Simulation summary

formula; symmetry; system; method; remark; result
cubic C; Fd-3m; B_C-Vac_C, 0 charge state, S = 1/2, symmetry close to Cs; PBEsol on HSE06 geometries; may be spin-contaminated; "total spin population on the B atoms -0.01 electrons; total spin population on the C atoms 1.00 electrons"
wurtzite GaN co-doped with Mg (12.5% of cation sites) and Ti (12.5% of cation sites); -; zero pressure, single Ga36Mg6Ti6N48 SQS realization, uniform (no nucleation or domain walls) switching through the layered hexagonal structure; LDA; "the same calculation in r2SCAN+rVV10 missed its lab check; real films switch at far lower fields"; "Ec,int from the path's maximum slope, forward direction 26.1 MV/cm; Ec (intrinsic, max. path slope, backward) 27.3 MV/cm"
a rearranged form of bare monoclinic HfO2(001), after adsorbing 0.9 HBr per nm²; -; 1.05 nm² cell; HSE06//r2SCAN+rVV10; -; "vacuum-referenced VBM of the slab's upper half -8.33 eV; lowest unoccupied eigenvalue of the upper half of the slab, aligned to the vacuum level -2.49 eV"
amorphous indium gallium zinc oxide with an atomic ratio of In:Ga:Zn = 1:4:1; -; "In atom (neighbours O at 2.03, 2.12, 2.24 and 2.25 Å; nearest metal Ga at 3.11 Å; 1.9 Å from the defect) at an O vacancy (charge +1; the missing O was bonded to 1 In and 1 Ga; nearest metals Ga at 1.9 Å, In at 1.9 Å, Ga at 2.7 Å, Zn at 3.0 Å and Ga at 3.6 Å)"; LAK on r2SCAN geometries; "not checked against measurements; a learned potential made the glass; the isotropic part lacks core polarization; this form is never the stable one in HSE06"; "isotropic part of the ¹¹⁵In hyperfine tensor 1572 MHz; ¹¹⁵In hyperfine coupling tensor principal component (smallest in magnitude) 1510 MHz; middle eigenvalue of the In-115 hyperfine matrix (ordered by magnitude) 1511 MHz; largest-magnitude principal value of the ¹¹⁵In hyperfine tensor 1697 MHz"
ZrF4 (β polymorph), (100) surface; -; reaction Zr* + 4 F* + 2 Ga(NMe2)3(g) → Zr vacancy + ZrF2(NMe2)2(g) + 2 GaF(NMe2)2(g) at a top Zr atom (originally bonded to 6 F), 1.54 nm² supercell; HSE06-D3(BJ)//r2SCAN+rVV10; r2SCAN+rVV10 missed its lab check on which materials etch; overall ΔE per removed atom 3.92 eV
gaseous BeBr2; -; name: beryllium dibromide; ωB97X-D3(BJ); -; "Hirshfeld partial charge on beryllium 0.32 e; per-atom Br Hirshfeld charge -0.16 e"
amorphous In-Ga-Zn oxide (In:Ga:Zn = 1:1:2); -; "O atom (bonded to 1 Ga and 2 Zn; 2.01 Å from the defect) at interstitial H (charge -1; as a hydroxyl; nearest metals Zn at 2.4 Å, Zn at 2.4 Å, Zn at 2.5 Å, Ga at 2.8 Å and In at 3.0 Å)"; r2SCAN; "not checked against measurements; a learned potential made the glass; it may ionize in a larger cell; metals trap two of the electrons, and in HSE06 such forms are almost never as stable as charge +1; without the cell's charged background, about 0.2 eV higher per unit of positive charge; with the core hole its sign may differ"; "ΔEB(O 1s, initial state) with respect to the pristine-film O average -0.49 eV; change in the atom's initial-state O 1s binding energy on introducing the defect 0.17 eV"
Ir(MeCp)(chd) adsorbed on Ir(111) precovered with 7.4 O per nm²; -; 1.61 nm² cell, chd: 1,3-cyclohexadiene; rev-vdW-DF2; an adsorbed state may be short-lived; "nearest-neighbour C_ads–Ir_surf distance 2.16 angstrom; maximum Ir-C bond length within the adsorbate 2.33 angstrom; maximum C–C bond distance in the adsorbate 1.54 angstrom; C–H bond length in the adsorbate 1.18 angstrom"
zinc-blende GeSi; F-43m; Gd on Ge's site; DD-RSH-CAM; "not converged with the cell's size; a charge may not be stable; this method missed its lab check; 4f levels left out"; "(+/0) donor level above the valence band 0.24 eV; (+/0) donor level below the conduction band 0.77 eV; (0/-) acceptor level above the valence band 0.29 eV; (0/-) acceptor level below the conduction band 0.72 eV"
gas-phase reaction IrI3 → IrI2 + I; -; -; a collision-limit estimate on CCSD(T)//PBE0-D3(BJ); "not checked against measurements; a ground state's spin is unsure; spin-orbit coupling is treated only roughly; the program warned about an electronic state"; "log10(k∞,max/s⁻¹) at 200 °C 2.4; log10(k∞,max/s⁻¹) at 300 °C 4.6; log10(k∞,max/s⁻¹) at 400 °C 6.2"
V_O + S near the interface of a-HfO2 on a-InGa3Zn2O8; -; a-InGa3Zn2O8 side of interface 1, d = 0.7 Å; HISS; "one site in one model; a nearby site is lower; a lower state of another sort isn't counted; a lower structure may be missing; includes a wider rearrangement of the stack; not checked against measurements"; "passivation reaction energy (negative if exothermic) exchanging atoms with orthorhombic S8 (Fermi level at mid-gap of amorphous InGa3Zn2O8) -2.08 eV; passivation reaction energy using H2S as the source and giving off H2 (negative for exothermic), with EF at mid-gap of amorphous InGa3Zn2O8 -1.58 eV"
bare (0001) face of ruthenium; -; "reaction RuO4 → RuO3* + O* at a full inhibitor layer of methanesulfonic acid (bound by MeSO3H → CH3SO3* + ½ H2; 5.7 per nm²), surface cell area 1.57 nm²"; rev-vdW-DF2//r2SCAN+rVV10; "not checked against measurements; includes a rearrangement of the surface; its electronic state is in doubt; the inhibitors move aside, over an unknown barrier"; reaction energy from the separated reactants to the adsorbed products -1.68 eV
the reaction SiCl* + H* → HCl* + Si* on Mo(111); -; -; harmonic transition-state theory on optB88-vdW//rev-vdW-DF2; "the same calculation in rev-vdW-DF2 missed its lab check on barriers; probably too high; only an estimate, as no saddle converged; a reactant or product has no intact minimum"; "log₁₀(k1/s⁻¹), forward step, per site with θ = 1 for each adsorbed reactant, T = 200 °C -0.4; log₁₀(k1/s⁻¹), forward step, per site with θ = 1 for each adsorbed reactant, T = 300 °C 2.2; log₁₀(k1/s⁻¹), forward step, per site with θ = 1 for each adsorbed reactant, T = 400 °C 4.1"
hydroxylated anatase TiO2(001), with 4.7 terminal OH per nm², after adsorbing 0.8 HCl per nm²; -; 1.28 nm² cell; RPBE//r2SCAN+rVV10; a rebuilt layer, which a real surface needn't reach; vacuum level shift relative to the unmodified surface, referenced to the electrostatic potential deep in the slab -0.22 eV
dissociation of MgBr(OH) into Mg(OH) and Br in the gas phase; -; -; r2SCAN-D4//ωB97X-D3(BJ); not checked against measurements; bond dissociation energy at 0 K 4.15 eV
Zr–N bond scission in ZrF3-NHZr(OH)3 (oxidized Zr nitride surface cluster) by aqueous H2O2 with retention of the O–O bond; -; with 3 extra explicit water molecules and 1 M etchant, route where the new group first attaches to the metal; ωB97M-V/C-PCM//B3LYP-D4; "this method missed its lab check; the change with temperature is unreliable; the metal has fewer neighbors than in many solids, so may react far more easily than its film; the metal may hold too few waters; ωB97M-V's barriers on metals are below measured ones; forms with a further bridge, which can be much lower, were left out"; log10(k_Eyring/s⁻¹) per bond at 80 °C with 1 mol/L etchant 4.9